DFT results

Formula & System & Method & Remark & r(Cl-Al) at the TS, bond formed [Å] & r(Ge-F) at the TS, bond formed [Å] & Germanium-chlorine distance in the transition-state geometry, for the bond that breaks [Å] & Fluorine-aluminum distance in the transition-state geometry, for the bond that breaks [Å] & Lower bound on the imaginary frequency of the transition state [cm-1] \\
\hline
fluorinated α-phase Al$_2$O$_3$(0001) with 10.2 F per square nanometre & ligand transfer F* + GeCl4 → Cl* + GeFCl3, which hands Cl to a top Al atom (originally bonded to 2 O and 2 F), 1.37 nm² cell & r²SCAN+rVV10 & the starting site has a lower form & 2.19 & 1.97 & 2.65 & 1.81 & 63 \\